Within a mean-field microkinetic model on RPBE//rev-vdW-DF2 (worse than guessing on published processes), thermal ALD of Mo3Si on Si-terminated Mo3Si(110) from MoCl5, then SiHCl3, then H2 (doses: 10 Pa for 2 s then 100 Pa for 10 s then 100 Pa for 10 s, with 5 s purges) (remark: this model missed its lab check; some by-products' volatility is assumed; etching; that may be false, as this functional puts deposition too far uphill) is found to have a net growth per cycle (GPC) of Mo at 200 °C of -1.3 atoms/nm² and a net growth per cycle (GPC) of Si at 200 °C of -0.44 atoms/nm².